{"formula": "reaction Ti(CH3CH(CH3)O)(CH3C(CH3)O)* → Ti(CH3CH(CH3)O)* + CH3C(CH3)O* on Si/Ti-terminated Ti5Si3(0001)", "xc": "optB88-vdW//rev-vdW-DF2", "remark": "this method puts whole depositions too far uphill; the program warned about an electronic state", "energy change of the surface reaction, each species adsorbed on its own [eV]": 0.12}
{"formula": "alpha-Al₂O₃", "case": "Zr-for-Al substitution, net spin moment: 0 μB for charge +1, 1 μB for charge 0", "xc": "r²SCAN", "generalised configuration coordinate offset ΔQ between the +1 and 0 charge states [amu^½ Å]": 1.13, "maximum displacement of any atom between the q = +1 and q = 0 geometries [angstrom]": 0.09}
{"formula": "atomic Ir adsorbed on Al/Ir-terminated IrAl(110) precovered with 5.9 AlCl per nm²", "case": "1.02 nm² cell", "xc": "r2SCAN+rVV10//rev-vdW-DF2", "remark": "the same calculation in rev-vdW-DF2 missed its lab check on clean surfaces; an adsorbed state may be short-lived", "formation energy referenced to solid Ir [eV]": -0.54, "change in adsorption energy relative to the clean surface (positive = weaker binding) [eV]": -2.36}
{"formula": "H interstitial in an amorphous In-Al mixed oxide (In:Al = 2:1 by moles of metal)", "xc": "HSE06 (relaxed in HSE06)", "remark": "a learned potential made the glass; not checked against measurements; only 6 of 12 sites gave a value; in r2SCAN it would probably ionise first at most sites; a larger cell would probably lower r2SCAN's barrier at some sites", "std. dev. over sites of the lowest single-hop barrier, H from metal to hydroxyl, charge -1 [eV]": 0.22}
{"formula": "glassy SiO₂ of low density", "case": "reaction Si-O + NH3 → Si-NH2 + H-O of one molecule with one Si-O bond, single 1.63 Å bond picked for low TS energy, attacked Si 4-fold coordinated by O, leaving O 2-fold coordinated by Si, bond angle at that O 125°", "xc": "PBE0-D3(BJ) on r2SCAN+rVV10 geometries", "remark": "barely checked against measurements; the glass is a bond-switching model; probably about 0.2 eV too low, to judge by coupled cluster on molecules", "ΔE‡ (relative to the separated gas molecule and glass) [eV]": 0.66, "activation barrier ΔE‡ referenced to the molecule's most stable precursor state at the bond [eV]": 1.51}
{"formula": "GaAs(110), with one OH on each top Ga and one H on each top As", "case": "surface O atom (bonded to Ga, and to Ti of the adsorbate; 0.1 Å below the adsorbate-free surface's top heavy atom) beside the adsorbed product of the step O-H* + TiCl4 → O-TiCl3* + HCl, coverage 0.74 per nm²", "xc": "r2SCAN ΔSCF on r2SCAN+rVV10 geometries", "remark": "its lab check passed, but had no case like this; the surface is metastable, as it has a lower form; the product may have lower forms", "O 1s binding energy (referenced to the vacuum level of the adsorbate-free surface, calibrated to one measured line) [eV]": 535.88}
{"formula": "zinc-blende InP", "case": "P-on-In antisite defect, N↑ − N↓ equivalent to 1 μB at q = +1 and 0 μB at q = 0, higher-lying local minimum at q = 0", "xc": "HISS", "remark": "such values missed their lab check", "emission FWHM at 0 K for hole capture in charge state 0 [eV]": 0.15}
{"formula": "Y on W's site in amorphous W2C", "case": "mean over sites", "xc": "r²SCAN", "remark": "not checked against measurements; a learned potential made the glass; sites were chosen for an easy hop of the host's atom", "binding energy to a neighboring W vacancy (positive = attractive) [eV]": 0.71}
{"formula": "Si–Si bond breaking by F⁻ attack on Si(OH)₃-SiH(SiH₃)₂ in water (cluster model for Si)", "case": "3 additional explicit water molecules, 1 M etchant, associative mechanism", "xc": "ωB97M-V/C-PCM//B3LYP-D4", "remark": "this method missed its lab check; the change with temperature is unreliable", "log10(k_Eyring/s⁻¹) per bond at 80 °C with 1 mol/L etchant": 5.9}
{"formula": "an N vacancy near the interface of Si2N2O on Si(001)", "case": "1.4 Å into the amorphous Si2N2O from interface 1, at a site bonded to 3 Si", "xc": "HSE06", "remark": "one site in one model", "total spin magnetisation in charge state 0 [μ_B]": 1, "nearest Si–Si spacing across the vacancy for q = 0 [angstrom]": 2.46, "Hirshfeld spin population of the most spin-polarized atom, Si, charge state 0 [μ_B]": 0.48}
{"formula": "m-HfO₂(001) on a-SiO₂", "case": "O atom (bonded to 2 Si at 1.75 Å and 1 Hf at 2.19 Å; 4.4 Å from the defect's centre; 0.3 Å into the amorphous SiO2 from the interface) at an O vacancy (charge +2; 1.9 Å into the amorphous SiO2 from the interface) in a stack", "xc": "HSE06 ΔSCF", "remark": "atoms' shifts narrowly missed their lab check; one small model of the interface; includes a wider rearrangement of the stack; includes this model's interface dipole", "O 1s XPS chemical shift from the mean line inside the monoclinic HfO₂ layer of the defect-free stack [eV]": 3.18}
{"formula": "slab model of the orthorhombic Pca21 Hf₀.₅Zr₀.₅O₂ (010) surface (free-standing, 6 cation layers)", "case": "polar axis c, Hf and Zr in alternate planes, 2×1 cell, bare, doped with 2 La for Hf and 1 O vacancy per 53 Å² cell, dopants in the outermost cation layer", "xc": "LDA on r2SCAN+rVV10 geometries", "remark": "not checked against measurements; includes a lasting rearrangement of the host", "solution energy (hexagonal La₂O₃ consumed, monoclinic HfO₂ formed) [eV per La]": -0.652, "vacuum-level step change ΔΔE_vac (doped minus undoped, dopant side minus opposite side) [eV]": -2.06}
{"formula": "TaC", "sg": "Fm3̄m", "case": "free-standing 1.34 nm thick (100) film, 6 atomic layers thick, [001] transport direction, T = 300 K", "xc": "RPBE on rescaled r2SCAN geometries", "remark": "not checked against measurements", "Sharvin conductance per unit width with E_F shifted by -0.2 eV [G₀/nm]": 14.4, "Sharvin conductance per unit width with E_F shifted by -0.1 eV [G₀/nm]": 14.7, "Sharvin conductance per unit width with E_F shifted by +0.1 eV [G₀/nm]": 15.2, "Sharvin conductance per unit width with E_F shifted by +0.2 eV [G₀/nm]": 16.5}
{"formula": "PH₃ on β-Si₃N₄(101̄0) with surface coverages of 4.5 NH₂/nm² and 4.5 NH/nm²", "case": "non-dissociative adsorption, θ = 0.76 nm⁻²", "xc": "rev-vdW-DF2//r2SCAN+rVV10", "remark": "not checked against measurements", "binding energy to the surface (negative if bound) [eV]": -0.31}
{"formula": "SiH₂I₂(a) → SiHI₂(a) + H(a) on Si-terminated TaSi₂(101̄2) predosed to a coverage of 15.7 F atoms/nm²", "case": "slab cell with a surface area of 1.53 nm²", "xc": "rev-vdW-DF2", "remark": "the layer has a lower arrangement that the search missed; the surface itself rearranges; the layer rearranges into a lower form than its reference; the search may have missed a lower arrangement of the layer; may include a further rebuilding of the surface", "Si-H bond length in the transition state (breaking bond) [angstrom]": 1.82, "imaginary frequency of the transition state (magnitude, rigid slab) [cm⁻¹]": 193, "net adsorbate charge at the transition state from Bader analysis [e]": -0.16, "ΔZPE‡ (forward) [eV]": -0.03}
{"formula": "magnesium- and tin-codoped wurtzite GaN, with 4.17% and 4.17% of cation sites occupied, respectively", "case": "σ = 0, Ga₄₄Mg₂Sn₂N₄₈ SQS (one configuration), homogeneous P reversal, wurtzite → h-BN-like → inverted wurtzite", "xc": "r2SCAN+rVV10", "cell volume per cation at the saddle point [Å3]": 22.50, "lattice parameter ratio c/a of the transition-state structure": 1.413, "theoretical energy gap (at the transition state) [eV]": 1.7}
{"formula": "substitutionally As-doped HfS₂ (P-3m1, 1.04% of S sites, 3.1×10²⁰ cm⁻³)", "case": "layered bulk, periodic dopants (q = 0), undoped r2SCAN+rVV10 cell, w/o SOC", "xc": "r2SCAN on r2SCAN+rVV10 geometries", "remark": "not checked against measurements; one dopant per cell can't show mixed charge states", "number of delocalized host-band carriers per dopant atom": 0.00}
{"formula": "protolytic elimination of CH₄ from B(CH₃)₃ + HI to form BI(CH₃)₂ in the gas phase", "xc": "transition-state theory with Eckart tunneling on CCSD(T)//ωB97X-D3(BJ)", "remark": "the same calculation in ωB97M-V missed its lab check on rates; its basis overbinds saddles with such heavy atoms, so the barrier is probably too low", "decadic logarithm of the reaction rate constant in cm³ per molecule per second at 100 °C in the high-pressure limit": -23.3, "decadic logarithm of the reaction rate constant in cm³ per molecule per second at 200 °C in the high-pressure limit": -21.2, "decadic logarithm of the reaction rate constant in cm³ per molecule per second at 300 °C in the high-pressure limit": -19.8, "decadic logarithm of the reaction rate constant in cm³ per molecule per second at 400 °C in the high-pressure limit": -18.7}
{"formula": "cubic Y₂O₃", "case": "complex formed by an O vacancy defect and an Al-for-Y substitution, charge state 0, C1 symmetry", "xc": "PBEsol at r2SCAN's lattice", "average Al–O bond length over 3 bonds to the defect Al [angstrom]": 1.883}
{"formula": "SiH2Cl adsorbed on Co/Si-terminated CoSi(100) precovered with 1.9 (Cp) per nm²", "case": "1.56 nm² cell", "xc": "r2SCAN+rVV10//rev-vdW-DF2", "remark": "the same calculation in rev-vdW-DF2 missed its lab check on clean surfaces; the slab's lower magnetic state isn't used; the clean surface's cell may differ in width", "change in adsorption energy relative to the clean surface (positive = weaker binding) [eV]": 0.00}
{"formula": "C on O's site with added H near the interface of amorphous SiO2 on amorphous InGaZnO4", "case": "1.2 Å into the amorphous SiO2 from interface 1", "xc": "r²SCAN", "remark": "one site in one model; includes a wider rearrangement of the stack; an unsure charge correction; not checked against measurements", "E_b(H) at E_F = E_C of a-InGaZnO₄ (vs. free H atom, E_b > 0 means bound) [eV]": 2.93}
{"formula": "the gas-phase dissociative ionization e⁻ + Te(OH)(OtBu) → Te(OtBu) + OH⁺ + 2 e⁻", "xc": "r2SCAN-D4//ωB97X-D3(BJ)", "remark": "not checked against measurements", "thermochemical threshold E_th(0 K) [eV]": 15.76}
{"formula": "slab model of the orthorhombic Pca21 HfO₂ (111) surface (free-standing, 6 cation layers)", "case": "polar axis along c, 1×2 supercell (90 Å²) with 2 OH⁻ adsorbed on the positive surface and 2 H⁺ on the negative surface, 2 Al substituting for Hf and 1 oxygen vacancy, dopants in the outermost cation layer of the positive polar surface", "xc": "PBEsol on r2SCAN+rVV10 geometries", "remark": "the same calculation in r2SCAN+rVV10 missed its lab check; includes a lasting rearrangement of the host", "E_seg (referenced to the film center, negative if favorable) [eV per Al]": -1.201}
{"formula": "gas-phase dissociative ionization e⁻ + Mo(CO)5(NMe3) → Mo(CO)4(NMe3)⁺ (rearranged) + CO + 2 e⁻", "xc": "ωB97M-V//ωB97X-D3(BJ)", "remark": "not checked against measurements; far from the other functionals", "thermochemical threshold E_th(0 K) [eV]": 8.24}
{"formula": "IrAl/Ga₀.₆₇Sc₀.₃₃N/IrAl stack in short circuit ((0001)-oriented wurtzite film, Ir-terminated (001) electrodes)", "case": "8 cation layers thick, ordered alloy with zigzag minority-cation chains, CsCl-type IrAl strained to match the film, abrupt interfaces, single domain", "xc": "r2SCAN+rVV10", "remark": "this method missed its lab check; includes any change in the interface's bonding", "change in electron barrier height on polarisation reversal (pointing away from the electrode minus towards it) [eV]": 0.19, "effective electrode screening length (λ_eff) [angstrom]": 0.008}
{"formula": "α-In₂Se₃-type monolayer AlInS₃ (S-Al-S-In-S, bottom to top)", "case": "the polar form is the one with its fourfold metal below, in a form with sixfold metals and the middle anion off-centre, on its own relaxed lattice", "xc": "r2SCAN+rVV10", "remark": "not checked against measurements", "energy relative to the polar phase [meV per 5-atom cell]": 175.42}
{"formula": "C_i near the SiO₂/4H-SiC(11̄00) interface", "case": "2.4 Å deep in the 4H-SiC at interface 1, +2 charge state bonded to 1 C + 2 Si, -2 charge state bonded to 1 C + 3 Si", "xc": "HISS", "remark": "one site in one model; its depth differs with its charge; the same calculation in HSE06 missed its lab check", "+2/+1 trap level above the valence band edge of 4H-SiC [eV]": 1.00, "-1/-2 trap level above the valence band edge of 4H-SiC [eV]": 3.37}
{"formula": "4H-SiC", "sg": "P63mc", "case": "vanadium (V, which isn't a vacancy) on Si's site next to interstitial F, 4H polytype, charge -2, spin 1, on the hexagonal site of Si, about Cs symmetry, nucleus: F with 2 Si at 1.86 Å and 1 V at 1.92 Å, part of the defect, 1.92 Å from the atom with the most spin", "xc": "PBEsol on HSE06 geometries", "remark": "in a test radical the isotropic part was over 25% off the all-electron value", "a_iso(¹⁹F) [MHz]": -3.74, "¹⁹F dipolar hyperfine coupling T (A∥ = A_iso + 2T) [MHz]": 6.82}
{"formula": "PdCu", "sg": "Pm3̄m", "case": "cleavage on the (110) plane, separated between two adjacent mixed Cu–Pd layers, originally 2.11 Å apart", "xc": "r²SCAN", "bonds cut per unit area of the cleavage plane [per nm²]": 63.7, "longitudinal stiffness coefficient C_nnnn along the plane normal n [GPa]": 274}
{"formula": "TiSi₂", "sg": "Fddd", "case": "free-standing 0.87 nm thick (111) film, a the shortest and c the longest lattice parameter, 14-atomic-layer film, Si-terminated top and bottom by a cut 0.28 Å above the next Si layer, O coverage of 4.4 atoms/nm² as an ordered layer on the top face, temperature 300 K, transport direction [11̄0], partitioned by atomic-sphere projection", "xc": "r²SCAN", "remark": "partly reconstructed from the ideal cut", "fraction of the ballistic conductance carried by the adsorbed O atoms [%]": 1.5, "fraction of the ballistic conductance carried by layer 1 from the top (Si) [%]": 2.0, "fraction of the ballistic conductance carried by layer 2 from the top (Si) [%]": 2.8, "fraction of the ballistic conductance carried by layer 3 from the top (Si) [%]": 3.8, "fraction of the ballistic conductance carried by layer 4 from the top (Ti) [%]": 17.7, "fraction of the ballistic conductance carried by layer 5 from the top (Ti) [%]": 16.4}
{"formula": "inward migration of Si at Al-terminated γ-TiAl(110)", "case": "indices of the four-atom cell, 1.5 Si atoms/nm², from its most stable site up to 2.15 Å deep to that 2.15 to 5 Å deep", "xc": "RPBE on rescaled rev-vdW-DF2 geometries", "remark": "not checked against measurements; a whole plane shifted sideways, so it may depend on the slab's size; metastable, as a structure with a displaced host atom lies over 1 eV lower; the saddle leads to a state with a displaced host atom; not the effective barrier, as the route passes a lower minimum that would trap the atom", "energy of the saddle point relative to the starting site, without zero-point energy [eV]": 1.02}
{"formula": "rhombohedral LaAlO3", "sg": "R-3c", "case": "Fe on Al's site", "xc": "HSE06", "remark": "this charge state isn't settled", "closest iron–oxygen distance, charge state +3 [angstrom]": 1.83, "Fe off-site displacement, q = +3 [angstrom]": 0.00, "closest iron–oxygen distance, charge state +2 [angstrom]": 1.84, "Fe off-site displacement, q = +2 [angstrom]": 0.00, "closest iron–oxygen distance, charge state +1 [angstrom]": 1.84, "Fe off-site displacement, q = +1 [angstrom]": 0.00}